DFT results

| Compound | Symmetry | System | Theory | D(E) averaged from about 0.4 eV below to about 0.4 eV above EF [states/eV per atom] |
|---|---|---|---|---|
| IrO2 | P42/mnm | neutral Ir vacancy (V_Ir), simulation box of 24 atoms | optB88-vdW | 0.562 |
| HfWN2 | Pmm2 | - | GGA-PBEsol | 0.075 |